First-principles data

tetragonal ordered Cd0.8Hg0.2Se0.2Te0.8 [I-4m2] was studied in r2SCAN+rVV10+SOC, where its formation energy equals -0.47 eV/atom. Within HISS, rhombohedral AgSrBaGe [R3m] is found to have a density of states within about 0.2 eV of the Fermi level of 0.543 states/eV per atom and a mean Fermi velocity of 2.970 10⁵ m/s. Within WC, orthorhombic Ru3Ir [Pmmm] is found to have a computed band gap of 0.00 eV. trigonal ordered Hf0.5Ti0.5SnC2 [P3m1] was studied in hybrid DFT (HSE06), where its computed band gap equals 1.79 eV. monoclinic ordered MgGeAs1.5P0.5 [C2] was studied in DFT (r2SCAN), where its hole mass (harmonic mean over directions) equals 0.228 m_e, its shear modulus (Hill average) equals 31.13 GPa, its Young's modulus (Hill average) equals 80.22 GPa, its highest zone-centre vibration of the computed cell equals 363.3 cm⁻¹, its energy of mixing from MgGeP2 and MgGeAs2 in the I-42d structure equals 2.161 meV/atom and its Poisson's ratio (Hill average) equals 0.288. Within DFT (r2SCAN), AgIn3As2Te2 [P-4m2] is found to have a volume of 31.2 Å³/atom. Within DFT (r2SCAN), monoclinic Ca3MgPBiI2 [Pm] is found to have a density of 4.121 g/cm³, a mean distance to the nearest neighbour of 2.899 Å, a lattice constant a of 7.678 Å, a lattice constant b of 4.392 Å, a lattice constant c of 7.823 Å and a β of the conventional cell of 102.8 °. Within DFT (PBEsol), rhombohedral AlBiF6 [R-3] is found to have a volume of 14.6 Å³/atom. rhombohedral SnPb4S4Se [R-3m] was studied in PET-MAD-S 1.6 (machine-learned potential), where its bulk modulus equals 54 GPa. tetragonal CoRuNb2 [P4/mmm] was studied in MS-PBEl, where its computed band gap equals 0.00 eV. tetragonal ordered Cs0.5Rb0.5Cl [P4/mmm] was studied in PET-MAD-S 1.6+D3(BJ) (machine-learned potential), where its volume equals 32.1 Å³/atom. Within hybrid DFT (HSE06), Zr3AlC [Pm-3m] is found to have a density of states within about 0.2 eV of the Fermi level of 0.349 states/eV per atom, a shear modulus (Hill average) of 91.44 GPa, a Young's modulus (Hill average) of 227.3 GPa, an elastic constant C11 of 306.1 GPa, an elastic constant C12 of 68.05 GPa and an elastic constant C44 of 76.58 GPa.